Simulation summary

GaAs in F-43m, ordered alloy with phosphorus at a site fraction x = 1/8 on the arsenic sublattice, Ga8As7P (F-43m), uncharged cell, pure shear stress on (111) along [11-2], other stresses zero by r2SCAN -> true shear stress (at 42% shear strain) 6.51 GPa, true shear stress (at 45.5% shear strain) 6.40 GPa, true shear stress (at 49% shear strain) 6.20 GPa